Calculated properties

At the PBEsol level, a single Au adatom on Ti(0001) under 1.5% of biaxial compression (remark: the program warned about an electronic state) shows a distance to the nearest Ti atom (at its lowest site) of 2.60 Å, a height above the clean surface's outermost atom (at its lowest site) of 1.90 Å and a magnitude of its Hirshfeld spin moment (at its lowest site) of 0.02 μB.